* RaPbCl$_6$ in R-3, #148: DFT (PBEsol) formation enthalpy -1.38 eV per atom
* NpCuPO in P4/nmm, #129: DFT (PBEsol) formation enthalpy -1.52 eV per atom
* Nb$_2$Co$_3$Al$_3$ in P4mm, #99: MACE-MPA-0 (machine-learned potential) formation enthalpy -0.26 eV per atom
* KCr$_2$F$_7$ in Cmmm, #65: DFT (PBEsol) (remark: not the ground state) formation enthalpy -2.55 eV per atom